Computed values

free-standing (101) slab of polar orthorhombic (Pca21) HfO2 with 8 cation layers, P ∥ c, 1 HF(ads) per face, 36 Å² cell by r2SCAN+rVV10 (remark: not checked against measurements) → mean cation q_Bader (cation layer 7 from the +P face) 2.65 e, mean cation q_Bader (cation layer 8 from the +P face) 2.65 e